DFT results

trigonal Hf6ZrNbN8 (P3m1) by r2SCAN+rVV10 (remark: doubtful: it includes the strain energy of another functional's geometry) => formation energy -1.9 eV/atom
hexagonal Ti4AlSiN2 (P-6m2), neutral vacancy on the nitrogen sublattice (VN), periodic cell with 32 atoms by DFT (r2SCAN) => mean outward shift of the defect site's first shell of neighbours 0.047 Å, largest shift of a host atom 0.054 Å
monoclinic Zr2TaWC4 (P2/m), neutral vacancy on the zirconium sublattice (VZr) (site 1 of 2), 32-atom supercell, elemental reference states by hybrid DFT (HSE06) (remark: doubtful: it includes the strain energy of another functional's geometry) => formation energy 5.9 eV
monoclinic W3O8 (P2/c), niobium at the tungsten position (NbW) (site 1 of 2), substituted fraction x = 1/12 by DFT (r2SCAN) => lattice constant a 5.009 Å, lattice constant b 5.769 Å, lattice constant c 10.52 Å, mean distance from the doped site to its 6 nearest neighbours 2.016 Å, change in volume per atom 0.183 %
CdAt2 (R-3m) by DFT (LDA) (remark: doubtful) => hole mass (harmonic mean over directions) 0.748 m_e
Ba5Ga2Al3Sn (P-6m2), Tl substituting for Ga, 1 in 6 by HISS => density of states within about 0.4 eV of the Fermi level 0.328 states/eV per atom
orthorhombic TaVB3 (001) (Cmcm), 4.6 Å thin film by DFT (r2SCAN) => mean distance to the nearest neighbour 1.982 Å, distance between the film's outermost nuclei 3.121 Å, shortest distance between two atoms 1.743 Å
monoclinic Hf2Sn2S5Se3 (Pm) by PET-MAD-S 1.6+D3(BJ) (machine-learned potential) => formation energy -1.1 eV/atom
YRh2Zn3 (P6/mmm), neutral Rh vacancy, 36-atom cell by DFT (r2SCAN) => mean outward shift of the defect site's first shell of neighbours -0.018 Å, largest shift of a host atom 0.045 Å
TiSi6C7 (Imm2) by DFT (PBEsol) => formation energy -0.2 eV/atom
Te4O9 (R-3), Mg substituting for Te (6-fold site), 1 in 8 by rev-vdW-DF2 (remark: doubtful: the moment doesn't fit the electron count, so bands are partly filled on this k-mesh) => net spin moment of the cell 2.658 μB, largest spin moment on one atom 0.224 μB
monoclinic SrSn4Se5 (C2/m), antimony at the selenium position (SbSe) (site 2 of 3), substituted fraction x = 1/15 by DFT (r2SCAN) => computed gap between filled and empty levels 0.000 eV
trigonal Hf2ZrC2N (10-10) (P-3m1), 11.3 Å thin film by DFT (r2SCAN) => density of states within about 0.2 eV of the Fermi level 0.304 states/eV per atom
cubic Zr3Au2Al (Fd-3m), scandium at the zirconium position (ScZr), substituted fraction x = 1/12 by DFT (PBEsol) => substitution energy -0.4 eV
Ba2CN2I2 (C2/m) by r2SCAN+SOC (remark: doubtful: it includes the strain energy of another functional's geometry) => formation energy -1.5 eV/atom
cubic WCr3 (Fm-3m), neutral tungsten-on-chromium antisite defect (WCr) (next to 8 Cr), 32-atom supercell, W-rich conditions by DFT (PBEsol) (remark: doubtful) => formation energy 0.2 eV